First-principles data

compound & symmetry & system & functional & remark & result \\
\hline
BiSc3Se2Te4 & Pm & - & PBE & - & directionally averaged hole effective mass (harmonic mean) 0.368 m_0 \\
Mg$_{2}$GeO$_{4}$ & I$\bar{4}$2d & - & PBEsol & doubtful & directionally averaged hole effective mass (harmonic mean) 3.086 m_0 \\
Ga8Se5S3 & - & sheet & MS2 & - & directionally averaged hole effective mass (harmonic mean) 3.637 m_0 \\
BiSb3Se2Te4 & Cm & sheet, 1 layer & PBE+D3(BJ) & doubtful & directionally averaged hole effective mass (harmonic mean) 0.232 m_0 \\
Ca$_{2}$TiSnO$_{6}$ & P4/mmm & - & PBEsol & doubtful & directionally averaged hole effective mass (harmonic mean) 1.107 m_0 \\
HfZrSe$_{4}$ & C2/m & 2D form, 2 layers & r2SCAN+rVV10 & - & directionally averaged hole effective mass (harmonic mean) 0.199 m_0 \\
Sn$_{2}$GeSi & R3m & - & r2SCAN+D3(BJ) & doubtful: the gap is so narrow that the bands may be inverted & directionally averaged hole effective mass (harmonic mean) 0.045 m_0 \\
NaLaHf$_{2}$O$_{6}$ & Imm2 & - & PBEsol & doubtful & directionally averaged hole effective mass (harmonic mean) 1.880 m_0 \\
Mg4TeSSe2 & #121 & - & PBE+D3(BJ) & - & directionally averaged hole effective mass (harmonic mean) 0.629 m_0; excess enthalpy over a mechanical mixture of P$\bar{4}$m2 Mg$_{2}$SSe and P$\bar{4}$m2 Mg$_{2}$TeSe 0.326 meV per atom \\
Ga$_{4}$AlAs$_{5}$ & I$\bar{4}$ & - & PBE & - & directionally averaged hole effective mass (harmonic mean) 0.101 m_0 \\
CsKGe2I6 & R3m & - & LDA & - & directionally averaged hole effective mass (harmonic mean) 0.141 m_0; ω$_{max}$(Γ) of the simulation cell 172.3 cm⁻¹ \\
Sr4Zr3SnO12 & P4/m & - & PBEsol & doubtful & directionally averaged hole effective mass (harmonic mean) 2.422 m_0 \\
MgZnSi$_{2}$O$_{6}$ & Cm & - & LDA & doubtful & directionally averaged hole effective mass (harmonic mean) 3.284 m_0 \\
Y$_{3}$Sc$_{2}$InN$_{6}$ & Cm & - & PBE & - & directionally averaged hole effective mass (harmonic mean) 0.398 m_0 \\
LaYGeI$_{2}$ & R3m & - & revPBE & doubtful: the gap is so narrow that the bands may be inverted & directionally averaged hole effective mass (harmonic mean) 0.611 m_0 \\
BaSrHf2O6 & Cmmm & - & LDA & - & directionally averaged hole effective mass (harmonic mean) 1.229 m_0 \\
Sr$_{2}$ZrSnO$_{6}$ & C2/m & - & optB86b-vdW & - & directionally averaged hole effective mass (harmonic mean) 2.148 m_0 \\
Mg$_{2}$CdHg$_{3}$S$_{6}$ & Cm & - & PBEsol+D3(BJ) & - & directionally averaged hole effective mass (harmonic mean) 0.206 m_0 \\
Cs4HFI2 & Cmmm & - & BLYP & doubtful & directionally averaged hole effective mass (harmonic mean) 6.223 m_0 \\
NaLiCu$_{2}$O$_{2}$ & Immm & - & PBEsol+U & - & directionally averaged hole effective mass (harmonic mean) 3.889 m_0 \\
InGaS$_{3}$ & Cc & - & LDA & doubtful & directionally averaged hole effective mass (harmonic mean) 0.692 m_0 \\
Bi$_{3}$SbSe$_{3}$Te$_{3}$ & - & 2D form & PBEsol & - & directionally averaged hole effective mass (harmonic mean) 0.443 m_0 \\
BN & P$\bar{6}$m2 & 2D form, 4 layers & PBEsol & - & directionally averaged hole effective mass (harmonic mean) 0.906 m_0 \\
Pb$_{4}$SO$_{3}$ & - & 2D form & PBE & doubtful & directionally averaged hole effective mass (harmonic mean) 0.518 m_0 \\